Simulation summary

A neutral Si-on-Ge antisite (site 2 of 4) in SiGe7 (Cmm2) (under -1% of biaxial strain in the (110) plane, 32-atom cell, Si-rich) was studied in PBE (remark: doubtful: it includes the strain energy of another functional's geometry), where its formation enthalpy equals 0.00 eV.